Computed values

According to rev-vdW-DF2, Co diffusion along the coincidence interface of Cu(111) with two sheets of graphene (12:13 interface supercell, layers twisted by 16.1°, graphene lattice strained -1.5% and -1.5%) (remark: the same calculation in r2SCAN missed its lab check; an idealized interface) has an energy of the substitutional Co above the most stable state of Co there of 0.00 eV, an energy of the pair of substitutional Co and a vacancy on Cu sites above the most stable state of Co there of 0.83 eV and an energy of the Co interstitial or interstitialcy above the most stable state of Co there of 0.63 eV.